Calculated properties

Within vdW-DF-cx, tin molybdenum sulfide (SnMoS4) (space group Cm, No. 8) (remark: doubtful: it includes the strain energy of another functional's geometry) is found to have a formation energy per atom of -0.52 eV atom⁻¹.